gaseous Ta(NtBu)Br3⁺ (doublet, cation of: tribromo(tert-butylimido)tantalum) was studied in ωB97X-D3(BJ), where its max. bond angle Br-Ta-N equals 107 deg.